{"formula": "La4AsPTe2", "sg": "P2/m, #10", "xc": "r2SCAN+rVV10", "remark": "metallic, and in good metals electrons carry most of the heat", "Pugh's ratio B/G": 1.80, "longitudinal sound velocity [km/s]": 4.37, "shear wave velocity [km/s]": 2.47, "Debye sound velocity v_D [km/s]": 2.75, "Debye temp. [K]": 260, "κ_ph,min [W/mK]": 0.52}